First-principles data

PBEsol on r²SCAN geometries gives Si on Ti's site (in the electrode's outer plane; nearest its centre are Si at 0.0 Å, C at 2.0 Å and Ti at 2.7 Å) in a stack of monoclinic HfO2(001) between Ti3AlC(001) electrodes (remark: atoms' shifts narrowly missed their lab check; one small model of the interface; atoms move off their sites; the stack's own moments are left out) a defect-induced initial-state C 1s core-level shift for one atom 2.0 Å from the defect center of 0.33 eV, a defect-induced initial-state Ti 2p core-level shift for one atom 2.7 Å from the defect center of -0.05 eV, a defect-induced initial-state Al 2p binding-energy shift for one atom 2.7 Å from the defect center (lower-valued of 2 site types at that distance) of 0.07 eV, a defect-induced Al 2p XPS binding energy shift in the initial-state approximation for the one atom of the higher-valued of 2 types located 2.7 Å from the center of the defect of 0.40 eV, a defect-induced initial-state Ti 2p core-level shift for one atom 2.8 Å from the defect center of -0.09 eV and a defect-induced initial-state Al 2p core-level shift for one atom 2.8 Å from the defect center of 0.50 eV.